Crystal, Symmetry, Functional, Remark, "Energy of mixing ΔE_mix (reference states: LiZnP and LiZnAs, both in space group F-43m) [meV/atom]"
Zn4Li4AsP3, "P-43m, #215", HSE06, doubtful: it includes the strain energy of another functional's geometry, 3.400